bare tungsten(110), reaction SiH3(NiPr2) → SiH3* + NiPr2* (SiH3(NiPr2) = (diisopropylamino)silane) at a full inhibitor layer of butanethiol (bound by BuSH → C4H9* + S* + ½ H2; 2.7 per nm²), 1.48 nm² surface unit cell, gas-phase pressure of 10 Pa; transition-state theory on r2SCAN+rVV10 (remark: not checked against measurements; an unconfirmed saddle; the inhibitors move aside, over an unknown barrier; with estimated vibrations); log10 of the forward prefactor in s⁻¹ at 250 °C, with the adsorbed state as the initial state 13.1; lg(k/s⁻¹) for the reaction starting from the adsorbed state, 250 °C -4.6
amorphous SiO2 with 4.1 OH/nm², reaction Ru(acac)2(CO)2 → Ru(acac)2(CO)* + CO (Ru(acac)2(CO)2 = bis(acetylacetonato)dicarbonylruthenium) at a full inhibitor layer of acetic acid (bound by AcOH + OH* → C2H3O2* + H2O; 3.4 per nm²), less one molecule per cell,, 1.45 nm² surface unit cell, gas-phase pressure of 10 Pa; transition-state theory on r2SCAN+rVV10 (remark: not checked against measurements; one patch of a glass that a learned potential made; the slab has a lower form; with estimated vibrations); log10 of the forward prefactor in s⁻¹ at 250 °C, with the adsorbed state as the initial state 11.0; lg(k/s⁻¹) for the reaction starting from the adsorbed state, 250 °C -9.4